crystal & method & remark & calculated insulator band gap [eV] \\
\hline
a-Er$_2$Si$_2$O$_7$/gallium nitride & dielectric-dependent PBE0 & a learned potential made the glass; 4f levels left out & 7.301 \\
amorphous B0.8Sc0.2O1.5 on Ge & dielectric-dependent PBE0 & a learned potential made the glass; this method failed its lab check & 8.784 \\
a-Si$_{0.7}$B$_{0.3}$O$_{0.41}$N$_{0.96}$/4H-SiC & dielectric-dependent PBE0 & a learned potential made the glass & 5.906 \\
amorphous B0.8Hf0.2O1.37N0.15 on GaN & dielectric-dependent PBE0 & a learned potential made the glass & 7.990 \\
a-Ba$_{0.7}$Sc$_{0.3}$O$_{1.15}$/4H-SiC & dielectric-dependent PBE0 & a learned potential made the glass & 4.459 \\
amorphous Al2Hf2O7 on monolayer MoS2 & dielectric-dependent PBE0 & a learned potential made the glass; this method failed its lab check & 6.642 \\
a-Nb$_{0.9}$Dy$_{0.1}$O$_{1.75}$N$_{0.44}$/4H-SiC & dielectric-dependent PBE0 & a learned potential made the glass; 4f levels left out & 3.781 \\
a-In$_{0.6}$Al$_{0.4}$O$_{1.5}$/gallium nitride & dielectric-dependent PBE0 & a learned potential made the glass & 3.900 \\
amorphous Ca0.7Si0.3O1.3 on InP & dielectric-dependent PBE0 & a learned potential made the glass; this method failed its lab check & 6.337 \\
a-Sc$_{0.8}$Zr$_{0.2}$O$_{1.6}$/single-layer tungsten diselenide & dielectric-dependent PBE0 & a learned potential made the glass; this method failed its lab check & 5.748 \\
a-Si$_{0.7}$Al$_{0.3}$O$_{1.85}$/4H-SiC & dielectric-dependent PBE0 & a learned potential made the glass & 8.938 \\
a-Zr$_{0.6}$Ca$_{0.4}$O$_{1.6}$/gallium nitride & dielectric-dependent PBE0 & a learned potential made the glass & 5.794 \\
a-Lu$_{0.6}$Y$_{0.4}$O$_{1.29}$N$_{0.14}$/4H-SiC & dielectric-dependent PBE0 & a learned potential made the glass & 4.445 \\
a-Tb$_{0.6}$P$_{0.4}$O$_{1.9}$/Ge$_7$Sn & dielectric-dependent PBE0 & a learned potential made the glass; this method failed its lab check; 4f levels left out & 7.280 \\
a-Zr$_{0.9}$Hf$_{0.1}$O$_2$/gallium nitride & dielectric-dependent PBE0 & a learned potential made the glass & 5.577 \\
amorphous AlN on Ga2AsP & dielectric-dependent PBE0 & a learned potential made the glass; this method failed its lab check & 3.638 \\